(110) TiSnSe4 surface (Imma), 5.2 Å film by PBEsol => surface energy 0.3 J/m²
(11-20) CaZn2AsSb surface (P3m1), 6.4 Å film by PBEsol => surface energy 0.6 J/m²
cadmoselite (cadmium selenide), (11-20) surface plane, 8.6 Å film by PBE (remark: doubtful: it includes the strain energy of another functional's geometry) => surface energy 0.2 J/m²
(100) BaAl4 surface (I4/mmm), 13.6 Å film by WC (remark: doubtful: it includes the strain energy of another functional's geometry) => surface energy 0.9 J/m²
β-tin Si (I41/amd), (001) surface, 7.2 Å film by PET-OMAD-S (machine-learned potential) => surface energy 1.2 J/m² [experiment: Si (Fd-3m): surface energy = 1.24 J/m² (single crystal, solid-vapour)]
(11-20) zinc silicon phosphide surface (R3m), 7.5 Å film by PET-OMat-S (machine-learned potential) => surface energy 0.6 J/m²
(110) CoPd2Ni surface (Pmmm), 8.5 Å film by LDA (remark: doubtful: it includes the strain energy of another functional's geometry) => surface energy 2.1 J/m²
RbLuSe2 (R-3m), (11-20) surface, 4.2 Å film by PBE => surface energy 0.3 J/m²
Ga3Al2Sb5 (I-4m2), (100) surface, 8.8 Å film by PBE => surface energy 0.5 J/m²
B2 CoFe (Pm-3m), (110) surface, 6.0 Å film by MEAM (force field) => surface energy 2.5 J/m²
(11-20) 2H-aluminum phosphide surface, 15.5 Å film by PET-OMAD-S+D3(BJ) (machine-learned potential) => surface energy 1.2 J/m²
(11-20) SrZrO2 surface (R3m), 3.6 Å film by r2SCAN => surface energy 0.5 J/m²
(001) YIn2N3 surface (Immm), 10.0 Å film by vdW-DF-C09 => surface energy 2.3 J/m²
(11-20) B2NP surface (R3m), 10.2 Å film by PET-MAD-S 1.6 (machine-learned potential) => surface energy 0.5 J/m²
(110) fluorite-type Al2Cu surface, 8.1 Å film by LDA (remark: doubtful: it includes the strain energy of another functional's geometry) => surface energy 1.6 J/m²
(001) AgFeAs surface (P4/nmm), 6.1 Å film by PBE (remark: doubtful) => surface energy 0.7 J/m²